## the reaction CH2C* + O* → CHC* + OH* on Ru(10-11)
rev-vdW-DF2 results
remark: this method missed its lab check
activation barrier with respect to the separately adsorbed reactants: 1.29 eV

## CH3CH2OH* + I* -> CH3CH2O* + HI* on Mo (110)
optB88-vdW//rev-vdW-DF2 results
remark: the same calculation in rev-vdW-DF2 missed its lab check
activation barrier with respect to the separately adsorbed reactants: 1.19 eV

## CH2CHCH2* + O* -> CH2CHCH* + OH* on Rh (211)
rev-vdW-DF2 results
remark: this method missed its lab check
activation barrier with respect to the separately adsorbed reactants: 1.61 eV